1. Nb3Mo3Al2C4 [P3m1], neutral niobium-site vacancy (V_Nb) (site 1 of 3), 48-atom cell: r2SCAN-L (remark: doubtful: the cells may differ in a second way, such as a distortion that only some of them made, so their differences needn't come from the stated change) D(E) averaged from about 0.4 eV below to about 0.4 eV above E_F 0.483 states/eV per atom
2. Zr2Ta2WC5 [C2/m], neutral interstitial hydrogen atom (H_i), 30-atom cell: HSE12s D(E) averaged from about 0.4 eV below to about 0.4 eV above E_F 0.214 states/eV per atom
3. Nb2Co7, (001)-cut slab, about 12 Å thick, with Ni for the outermost Co: HSE computed band gap E_g 0.00 eV
4. InAl3As3Sb [P1]: r²SCAN cell length a 4.175 Å, b-axis lattice constant 7.198 Å, c 7.250 Å
5. Hg3Zn2Se5 [Cm], neutral Hg vacancy (site 2 of 3), 30-atom cell, from the pure elements: PET-MAD-S 1.6 (machine-learned potential) E_f 1.88 eV
6. Cs2BiF6 [Fm-3m], (111) surface, 10.7 Å film: r²SCAN mean distance to the closest neighbouring atom 2.368 Å, distance between the top and bottom atomic planes of the slab 7.718 Å, shortest interatomic distance 2.131 Å
7. CrTiZrN3 [I4mm], neutral nitrogen-site vacancy (V_N) (next to 4 Cr, 1 Ti and 1 Zr), 30-atom cell: v2-sregTM D(E) averaged from about 0.4 eV below to about 0.4 eV above E_F 0.388 states/eV per atom, degree of spin polarisation around E_F -19.92 %, total magnetic moment per cell 10.98 μ_B, maximum local spin moment 2.508 μ_B
8. CdZnTe2 [Pmc21], (010) face, 7.7 Å film: SOGGA VBM depth below vacuum 5.13 eV
9. VCr2Rh5 [I4/mmm]: GGA-PBEsol E_f -0.16 eV per atom
10. NiGeO3 [R-3], (11-20) surface, 9.9 Å film: PET-OMat-S (machine-learned potential) surface energy per unit area 1.39 J m-2
11. ZrTi2N [Cmmm], neutral native zirconium interstitial (Zr_i), 36-atom cell: TM D(E) averaged from about 0.4 eV below to about 0.4 eV above E_F 0.614 states/eV per atom
12. MgCdZnSe3 [Imm2], (010) surface, 6.2 Å film: HSE computed band gap E_g 2.74 eV